{"formula": "GB diffusion of H in bcc Nb (along the Σ5(210)[001] STGB)", "xc": "PBEsol", "remark": "the same calculation in r2SCAN missed its lab check", "energy change on segregation from the lowest-energy site in bulk Nb (negative if energetically favourable) [eV]": -0.10}